With r2SCAN+U, we obtain for MgV2O10P2 (C2/m) a heat of formation of -2.61 eV/atom.
Calculations on Ta5Sb (Cmmm) with r²SCAN yield a heat of formation of -0.07 eV/atom.
With r2SCAN+rVV10, we obtain for ZrPaFrTe5 (Pmma) a heat of formation of -1.11 eV/atom.
With r2SCAN+rVV10, we obtain for CuC10N2H8Cl4 (P-1) a heat of formation of -0.15 eV/atom.
With r2SCAN+rVV10, we obtain for C8H6BrNO3 (P-1) a heat of formation of -0.14 eV/atom.
With r2SCAN+U, we obtain for CrIrF6 (R-3) a heat of formation of -2.29 eV/atom.
Calculations on AgSeS (P2/m) with r²SCAN yield a heat of formation of -0.04 eV/atom.
Calculations on C2S2Cl4 (P21/c) with r2SCAN+rVV10 yield a heat of formation of -0.02 eV/atom.
Calculations on TaSrO2N (Pmn2_1) with r²SCAN yield a heat of formation of -2.68 eV/atom.
Calculations on AuAg5F2 (I4/mmm) with r²SCAN yield a heat of formation of -0.63 eV/atom.
With r²SCAN, we obtain for RhNi2Si4 (R-3m) a heat of formation of -0.45 eV/atom.
With r2SCAN+rVV10, we obtain for La2Te4SeS (Amm2) a heat of formation of -1.46 eV/atom.